| Formula | Case | Functional | Remark | log10 θeq of the intact molecule at 250 °C, neglecting reactions |
|---|---|---|---|---|
| bare W(110) | tetrakis(dimethylamido)hafnium adsorbed on a full inhibitor layer of diethyl disulfide (bound by Et2S2 → 2 C2H5S*; 2.7 per nm²), 1.48 nm² cell, gas at 10 Pa | transition-state theory on optB88-vdW//r2SCAN+rVV10 | not checked against measurements; with estimated vibrations | -7.0 |
| a-HfO2 slab with 6.7 surface OH per nm² | HfCl4 adsorbed on a full inhibitor layer of aniline (bound by aniline + OH* → C6H6N* + H2O; 4.2 per nm²), less one molecule per cell,, 1.19 nm² supercell, gas pressure 10 Pa | transition-state theory on ωB97M-V//r2SCAN+rVV10 | not checked against measurements; it binds more strongly between the inhibitors; one patch of a glass that a learned potential made; rates may be too high at low temperature; with estimated vibrations | -4.3 |
| Cu(100) with a c(2×2) Cl overlayer at half-monolayer coverage in fourfold hollows | tricarbonyl(trimethylenemethane)ruthenium adsorbed, 1.01 nm² supercell, gas pressure 10 Pa | transition-state theory on optB88-vdW//r2SCAN+rVV10 | not checked against measurements | -8.3 |
| TiN (100), bare | tricarbonyl(cycloheptatriene)molybdenum adsorbed on a full inhibitor layer of aniline (bound by aniline → C6H6N* + ½ H2; 4.5 per nm²), 1.78 nm² supercell, gas pressure 10 Pa | transition-state theory on optB88-vdW//r2SCAN+rVV10 | not checked against measurements; with estimated vibrations | -8.7 |
| α-cristobalite SiO2(101) with 4.9 Si-H per nm² | bis(cyclopentadienyl)ruthenium adsorbed, 1.63 nm² cell, gas at 10 Pa | transition-state theory on rev-vdW-DF2//r2SCAN+rVV10 | not checked against measurements | -9.1 |
| clean ruthenium (0001) surface | HfI4 adsorbed on a full inhibitor layer of bis(dimethylamino)dimethylsilane (bound by SiMe2(NMe2)2 → SiC6H17N2* + ½ H2; 1.9 per nm²), less one molecule per cell,, 1.57 nm² supercell, gas pressure 10 Pa | transition-state theory on rev-vdW-DF2//r2SCAN+rVV10 | not checked against measurements; with estimated vibrations | 0.0 |